Calculated properties

formula, space group, case, functional, remark, result
tetragonal V3S2, "I4/mmm, No. 139", -, r2SCAN+D3(BJ), -, volume 14.3 Å³/atom
orthorhombic Cu2HgGeSe2Te2, "Fmm2, No. 42", -, DFT (PBEsol), -, volume 25.3 Å³/atom
rhombohedral Al2PAs, "R-3m, No. 166", -, DFT (PBEsol), -, formation energy -0.22 eV/atom
orthorhombic Cu2HgSnSe2Te2, "Fmm2, No. 42", +0.5% uniaxial deformation along [010], r2SCAN meta-GGA, -, lattice constant a 8.623 Å; lattice constant b 8.601 Å; lattice constant c 11.86 Å; density 6.489 g/cm³; mean distance to the nearest neighbour 2.534 Å; shortest distance from Cu to its first shell of neighbours 2.449 Å
rhombohedral Mg2Cd3S4Se, "R3m, No. 160", "(10-10) in-plane biaxial strain of +1.5%, no out-of-plane cell relaxation", DFT (PBEsol), -, calculated band gap 0.99 eV
orthorhombic Y2S2Se, "Immm, No. 71", under +4.5% shear between [010] and [100], r2SCAN meta-GGA, -, lowest optical phonon at the zone centre (negative if imaginary) 65.37 cm⁻¹
tetragonal SrCa3Cu2, "P4mm, No. 99", -, DFT (PBEsol), -, formation energy 0.01 eV/atom
orthorhombic Pt2Cu3Ni3, "Fmmm, No. 69", -, DFT (PBEsol), -, net magnetic moment 0.14 μB/atom
monoclinic LiCu2VS3Se, "Cm, No. 8", -, r2SCAN meta-GGA, -, highest zone-centre vibration of the computed cell 473.5 cm⁻¹; energy of mixing from Cu3VS3Se and Li3VS3Se in the R3m structure -4.345 meV/atom
MgInSc2Ni, Cmcm, -, HSE12s, -, density of states within about 0.4 eV of the Fermi level 0.363 states/eV per atom
orthorhombic PtBiTe, "Pmn21, No. 31", -, r2SCAN meta-GGA, -, longest distance from Pt to its first shell of neighbours 2.794 Å
rhombohedral Ag6As2O6SeS, "R3, No. 146", -, r2SCAN meta-GGA, -, hole mass (harmonic mean over directions) 0.781 m_e
Ca2PtZn, Amm2, -, r2SCAN meta-GGA, -, formation energy -0.70 eV/atom
trigonal CdZn2Se2Te, "P3m1, No. 156", -, r2SCAN meta-GGA, -, hole mass (harmonic mean over directions) 0.222 m_e
tetragonal LiCa2NS, "P4/mmm, No. 123", -, r2SCAN+D3(BJ), -, formation energy -1.50 eV/atom
Al3As2Sb, I-4m2, at 2 GPa, r2SCAN meta-GGA, -, calculated band gap 1.44 eV
monoclinic indium antimonate, "P21/c, No. 14", -, r2SCAN+D3(BJ), -, formation energy -1.77 eV/atom
scheelite LuNbO4, I41/a, -, BEEF-vdW, -, calculated smallest direct gap 3.817 eV
tetragonal SrMg2Sn2, "I4/mmm, No. 139", +1.2% uniaxial deformation along [110], LAK, -, "density of states within about 0.2 eV of the Fermi level 0.292 states/eV per atom; energy relative to the unstrained cell 0.483 meV/atom; uniaxial stress, positive in tension 0.491 GPa"
trigonal YAgSe2, "P-3m1, No. 164", -, DFT (PBEsol), -, elastic constant C13 46.06 GPa; elastic constant C33 118.1 GPa; elastic constant C44 14.65 GPa; Poisson's ratio (Hill average) 0.352; longitudinal speed of sound in a polycrystal 3.897 km/s; transverse speed of sound in a polycrystal 1.861 km/s
Zr3TaC2N2, R-3m, +1.5% biaxial strain in the (0001) plane, r2SCAN meta-GGA, -, strain normal to the (0001) plane -1.007 %
BeZnSe2, Pmn21, -, evGW@r2SCAN, -, calculated band gap 3.64 eV
tetragonal MgSnZn2Te4, "I-4, No. 82", at the lattice parameters of CdSnZn2Te4, DFT (PBEsol), without LO-TO splitting, highest zone-center phonon frequency 228 cm-1
trigonal In5AlAs2Sb4, "P3m1, No. 156", -, DFT-LDA, doubtful: it includes the strain energy of another functional's geometry, formation energy -0.11 eV/atom